Compound, Case, Functional, Remark, Result
amorphous ternary oxide containing gallium and zinc in a mole ratio of 1 to 1, "O atom (bonded to 3 Zn at 1.87 to 1.89 Å), defect-free, quenched sample 1", r2SCAN with semicore states, such values missed their lab check; a learned potential made the glass, ¹⁷O quadrupolar coupling constant C_Q 4.14 MHz
Si2H6(ads) → 2 SiH3(ads) on Mo(110) with 3.6 preadsorbed Br atoms per nm², 1.12 nm² cell, rev-vdW-DF2, "this method missed its lab check on clean surfaces' barriers; it may split as it lands; only an estimate, as no saddle converged; further bonds break past the saddle; the top lies below the separated reactants or products", activation barrier relative to the adsorbed reactant -0.07 eV
CH3-terminated amorphous SiO2 (4.1 Si-CH3 nm⁻²), "C atom (in C7H6O; bonded to H and 2 C; one of 5 alike) of reacted benzaldehyde (turned into C8H9O (with CH3 from the slab, on Si)), coverage 0.69 per nm²", r2SCAN+rVV10, "one small patch, and a learned potential made the glass; other products may be lower", bonded C–H distance 1.08 Å; bonded C–C distance 1.39 Å; vertical position with respect to the top non-H surface atom prior to adsorption 2.7 Å
amorphous indium gallium oxide (In:Ga = 3:1 in atomic ratio) with interstitial hydrogen, "charge -1, with H bonded to In at 1.90 Å, In at 1.97 Å, and 2.40 Å from the nearest O", r2SCAN, a learned potential made the glass; this method's wavenumbers just missed their lab check, wavenumber of the stiffest harmonic H mode 1283 cm^-1; Bader atomic charge of H -0.42 e